Computed values

r²SCAN gives the (F_i–H_i) defect complex in hexagonal gallium mononitride (charge 0, Cs symmetry, local vibrational mode: the 3rd highest of 8, a bend or wag of H across its bond to N) (remark: may lie within the host's longitudinal optical band) a vibrational frequency in the harmonic approximation of 783 cm-1 and a harmonic LVM frequency for ¹⁵N instead of ¹⁴N at one nitrogen located 1.01 Å from the defect hydrogen of 778 cm-1.
r²SCAN predicts that vacancy-assisted diffusion of substitutional gallium on molybdenum sites in bcc molybdenum (path: the lowest for long-range travel) has a migration energy of 1.58 eV.